First-principles data

## Ti7Te (Fm-3m)
r²SCAN results
D(E) averaged from about 0.2 eV below to about 0.2 eV above EF: 1.290 states/eV per atom

## D1a WNi4, -1.2% uniaxial deformation along [110]
PBEsol results
D(E) averaged from about 0.2 eV below to about 0.2 eV above EF: 0.932 states/eV per atom
strain energy per atom: 1.362 meV/atom
uniaxial stress σ (positive in tension): -2.949 GPa